{"compound": "interstitial H near the interface of SiO2 on 4H-SiC(11-20)", "system": "4.3 Å into the amorphous SiO2 from interface 1, bonded to 1 O at charge +1, bonded to 1 Si at charge -1", "method": "HSE06", "remark": "one site in one model; a metastable level; its rebonding leaves an atom further out short of a bond; the H stays a proton, with its electrons on the stack's own atoms; this method missed its lab check", "transition level above valence band of 4H-SiC (0/-1) [eV]": 2.13, "transition level below conduction band of 4H-SiC (0/-1) [eV]": 1.00, "transition level above valence band of amorphous SiO2 (0/-1) [eV]": 4.45, "transition level below conduction band of amorphous SiO2 (0/-1) [eV]": 3.03}
{"compound": "a C dangling bond (backed by three Si) with added Cl near the interface of Al2O3 on 4H-SiC(0001)", "system": "1.0 Å into the 4H-SiC from interface 2, the C face, (000-1), of 4H-SiC against Al2O3", "method": "HSE06", "remark": "one site in one model; a metastable level; a lower structure may be missing; includes a wider rearrangement of the stack; involves a charge that breaks a bond of the interface's own; the carrier is trapped on other atoms nearby; this method missed its lab check", "transition level above valence band of 4H-SiC (0/-2) [eV]": 1.00, "transition level above valence band of 4H-SiC (-1/-2) [eV]": 0.42}